Computed values

formula & symmetry & theory & remark & ΔHf [eV per atom] \\
\hline
Ga3Pt4ScSr2 & P-4m2, no. 115 & DFT (r2SCAN) & - & -1.00 \\
BaBi2O4 & R-3m, no. 166 & r²SCAN+D4 & - & -1.81 \\
CdCu2SSiTe3 & Pc, no. 7 & DFT (r2SCAN) & - & -0.31 \\
O4TaTi & I-4m2, no. 119 & DFT (r2SCAN) & - & -3.13 \\
Y2OsPt3Si4 & P-4m2 & DFT-LDA & doubtful: it includes the strain energy of another functional's geometry & -1.09 \\
FeSc3Sn & Pm-3m, no. 221 & PET-OMat-S (machine-learned potential) & - & -0.17 \\
Al2N2Ti3V & P-6m2, no. 187 & WC & doubtful: it includes the strain energy of another functional's geometry & -1.19 \\
C3Si2Zr5 & R-3m, no. 166 & DFT (r2SCAN) & - & -0.93 \\